Calculated properties

Within optB88-vdW//rev-vdW-DF2, CH<sub>3</sub>CCH(ads) → CH<sub>2</sub>CCH(ads) + H(ads) on the Mo(111) surface (remark: the same calculation in rev-vdW-DF2 missed its lab check) is found to have an E<sub>TS</sub> − E<sub>IS</sub>, with the adsorbed reactant as initial state of 0.52 eV and an E<sub>a</sub>,app (from the gas-phase reactant) of -2.44 eV.
Within RPBE//rev-vdW-DF2, IrO(CH<sub>2</sub>CHCH<sub>2</sub>)(ads) → Ir(CH<sub>2</sub>CHCH<sub>2</sub>)(ads) + O(ads) on the Ir(211) surface (remark: the barrier may be too low, as DFT didn't follow the whole path) is found to have an E<sub>TS</sub> − E<sub>IS</sub>, with the adsorbed reactant as initial state of 0.27 eV.